gas-phase ligand exchange Cu(hfac)(cod) + AlH3 → CuH(cod) + AlH2(hfac), cod: 1,5-cyclooctadiene, hfac: hexafluoroacetylacetonate by ωB97X-D3(BJ) -> singlet TS entropy with respect to the isolated reactants (step 2 of 2, 298 K, 1 bar) -161.9 J/(mol K), zero-point correction to the barrier measured from the separated reactants for step 2 of 2 on the singlet pathway 9.6 kJ mol⁻¹
the gas-phase silylation Pt(acac)2 + SiHCl3 → Pt(SiCl3)(acac) + Hacac, Hacac: acetylacetone (enol), acac: acetylacetonate by ωB97X-D3(BJ) -> singlet TS entropy with respect to the isolated reactants (step 1 of 2, 298 K, 1 bar) -159.9 J/(mol K), zero-point correction to the barrier measured from the separated reactants for step 1 of 2 on the singlet pathway -4.0 kJ mol⁻¹
gas-phase formation of MoO(CH3)Cl3 and In(CH3)2Cl from MoOCl4 and In(CH3)3 via ligand exchange by ωB97X-D3(BJ) -> ΔS‡ (298 K, 1 bar, singlet path, relative to separated reactants) -199.1 J/(mol K), ZPE(TS) − ZPE(reactants), singlet path, reactants at infinite separation 6.0 kJ mol⁻¹
the gas-phase oxidative addition Rh(EtCp) + H2S → RhH(EtCp)(SH) by ωB97X-D3(BJ) -> entropy of the transition state of step 1 in the 2-step triplet path relative to the isolated reactants at 298 K and 1 bar -149.0 J/(mol K), ZPE(TS) − ZPE(reactants), triplet path, step 1 of 2, reactants at infinite separation 4.1 kJ mol⁻¹
the gas-phase reaction Ru(C2H5)Cp(CO)2 + Si(NH2)(OSiH3)3 → Ru(NHSi(OSiH3)3)Cp(CO)2 + C2H6, second reactant: a molecular model of an amino group on oxide; surface modeled: silicon oxynitride by ωB97X-D3(BJ) -> singlet TS entropy with respect to the isolated reactants (step 1 of 3, 298 K, 1 bar) -221.8 J/(mol K), zero-point correction to the barrier measured from the separated reactants for step 1 of 3 on the singlet pathway -9.6 kJ mol⁻¹
gas-phase ligand exchange Pt(CH3)2(1,5-cyclooctadiene) + Al(CH3)2Cl → Pt(CH3)(1,5-cyclooctadiene)Cl + Al(CH3)3, cod: 1,5-cyclooctadiene by ωB97X-D3(BJ) -> ΔS‡ (298 K, 1 bar, singlet path, relative to separated reactants) -198.3 J/(mol K), ZPE(TS) − ZPE(reactants), singlet path, reactants at infinite separation 3.7 kJ mol⁻¹
the gas-phase ligand exchange Ti(N(CH3)2)3Cp + Zn(C2H5)2 → Ti(N(CH3)2)2(C2H5)Cp + Zn(N(CH3)2)(C2H5) by ωB97X-D3(BJ) -> ΔS‡ (298 K, 1 bar, singlet path, relative to separated reactants) -230.3 J/(mol K), ZPE(TS) − ZPE(reactants), singlet path, reactants at infinite separation 5.3 kJ mol⁻¹